Calculated properties

| formula | system | functional | remark | quadrupole coupling C_Q of ¹⁷O [MHz] | field-gradient asymmetry η |
|---|---|---|---|---|---|
| amorphous InGaZnO4 | O atom (bonded to 2 In and 2 Zn; 3.17 Å from the defect) at interstitial H (charge +1; as a hydroxyl; nearest metals Ga at 2.5 Å, In at 2.7 Å, In at 2.8 Å, Ga at 3.1 Å and In at 3.1 Å) | r2SCAN meta-GGA | such values missed their lab check; a learned potential made the glass | -3.21 | 0.33 |